Computed values

When Ba2O6PrSb [Fm-3m] is calculated with SevenNet-l3i5 (machine-learned potential), the mean atomic volume is 16.5 Å³/atom.
We ran PET-OMat-S (machine-learned potential) on ordered MnSb0.5As0.5 [P-6m2] (remark: doubtful: the cell and its end members may not have kept one structure) and found that its mixing energy relative to MnSb and MnAs in the P63/mmc structure is 36.25 meV/atom.
When HgMg2S2Se [P3m1] is calculated with HSE06 hybrid DFT, the calculated widest gap in the density of states around EF is 1.623 eV and the calculated electronic gap between occupied and empty levels is 1.623 eV.
We ran RPBE on the (110) face of B3 AlAs (6.0 Å thick) (remark: doubtful: it includes the strain energy of another functional's geometry) and found that its surface energy per unit area is 0.65 J m⁻².
We ran GGA-PBEsol on Si8Ge7C [F-43m] and found that its formation energy is 0.14 eV atom⁻¹.
We ran MACE-MPA-0 (machine-learned potential) on ordered Ga0.75Al0.25N [Cm] and found that its mean atomic volume is 11.4 Å³/atom.
We ran RPBE on Sn-site Ga in O6SnSr2Ti [I4/m] (1 out of 4) (remark: doubtful) and found that its total spin moment per cell is 0.479 μ_B and its maximum local spin moment is 0.047 μ_B.
We ran GGA-PBEsol on the (110) face of CsCl-type AlRh (6.4 Å thick) (remark: doubtful: it includes the strain energy of another functional's geometry) and found that its surface energy per unit area is 2.14 J m⁻².
We ran PET-MAD-S 1.6 (machine-learned potential) on In2GaSb3 [Imm2] and found that its incompressibility is 44 GPa.
When W-site Cr (3-fold site) in AlC2W3 [P63/mmc] (dopant: Cr, 5.56%) is calculated with GGA-PBEsol, the a-axis length is 3.027 Å, the unit-cell edge length c is 18.51 Å, the mean dopant–neighbour distance over the 3 closest atoms is 1.957 Å and the volume change per atom is -0.673 %.
We ran PBEsol+D3(BJ) on a 2D slab of GaIn5S2Se4 [Cm] (layer count 2) (remark: doubtful) and found that its ionization potential is 5.73 eV.
We ran GGA-PBEsol on neutral H in an interstitial position in Al7Ni [C2/m] (simulation box of 32 atoms) and found that its density of electronic states g(E) within roughly 0.4 eV on either side of the Fermi level is 0.353 states/eV per atom.
When the (100) surface of InScO3 [C2/m] (11.5 Å film) is calculated with GGA-PBEsol, the electron affinity (EA) is 4.15 eV.
When a 2D slab of ordered SbCl1.5I1.5 [P31m] (thickness 1 layer) is calculated with rSCAN, the calculated band gap is 2.72 eV.
We ran HSE06 hybrid DFT on the (11-20) surface of In2AlAs2Sb [P3m1] (4.3 Å film) and found that its electron affinity (EA) is 3.37 eV.
When a neutral missing Ga atom in a sheet of GaTe (36-atom supercell, Te-rich conditions) is calculated with GGA-PBEsol, the defect formation energy is 1.46 eV.
When AlBMo [C2/c] is calculated with GGA-PBEsol, the density of electronic states g(E) within roughly 0.4 eV on either side of the Fermi level is 0.234 states/eV per atom.
We ran GLLB-SC on ordered Sn0.5Ge0.5Sb2Te4 [C2/m] and found that its directional harmonic mean hole mass ⟨1/mh*⟩⁻¹ is 0.050 mₑ.
We ran bond-order (force field) on ordered Zn0.25Cd0.75Te [P-43m] and found that its incompressibility is 40 GPa.
We ran GGA-PBE on the (11-20) surface of MgZn4S5 [R3m] (7.8 Å film) and found that its calculated minimum vertical band gap is 2.664 eV.
When a neutral missing Cd atom (site 3 of 4) in Cd4SSe5Zn2 [P3m1] (simulation box of 36 atoms) is calculated with WC (remark: doubtful: the moment doesn't fit the electron count, so bands are partly filled on this k-mesh), the total spin moment per cell is 0.777 μ_B and the maximum local spin moment is 0.148 μ_B.
When 3C-CSi is calculated with GGA-PBEsol, the density ρ is 3.215 g/cc, the average distance from each atom to its closest neighbor is 1.888 Å, the mean separation ⟨d⟩ between carbon and its 4 closest neighbors is 1.888 Å and the mean separation ⟨d⟩ between silicon and its 4 closest neighbors is 1.888 Å. Experimentally, it has a density of 3.21 g/cm³ (β (3C), 293 K).
When AgPt2Zn [P4/mmm] is calculated with r2SCAN meta-GGA, the density of electronic states g(E) within roughly 0.4 eV on either side of the Fermi level is 0.406 states/eV per atom.
When the (100) face of Fe5Mn [C2/m] (3.4 Å thick) is calculated with WC, the E_vac − EF is 4.10 eV.
We ran GGA-PBE on the (010) surface of TaIrSi [Pnma] (5.7 Å film) and found that its surface energy per unit area is 2.79 J m⁻².
We ran vdW-DF-cx on a 2D slab of InTe [R3m] (layer count 2) and found that its energy of cleavage is 0.29 J m⁻².
We ran GGA-PBEsol on the (11-20) face of ordered PbS0.5Se0.5 [R3m] (8.4 Å thick) and found that its ionization potential is 4.61 eV.
When Te-site P (site 3 of 9) in Bi2Sb4Te9 [P1] (1 out of 18) is calculated with r2SCAN+D3(BJ), the energy of substitution is 1.17 eV.
When a 2D slab of SSeSn [Cm] (layer count 2) is calculated with HSE06@PBE (remark: doubtful), the electron affinity (EA) is 5.01 eV.
We ran r2SCAN+rVV10 on the (11-20) face of AlBNSb [P3m1] (5.1 Å thick) and found that its electron affinity (EA) is 4.36 eV.
When the (110) face of CGeSi2 [Pmc21] (15.1 Å thick) is calculated with PBE+D3 (remark: doubtful: it includes the strain energy of another functional's geometry), the surface energy per unit area is 0.71 J m⁻².
We ran GGA-PBE on the (10-10) face of wurtzite BN (11.1 Å thick) and found that its average distance from each atom to its closest neighbor is 1.516 Å, its film thickness t from the outermost nuclear positions is 9.472 Å and its minimum distance between any two atoms is 1.393 Å.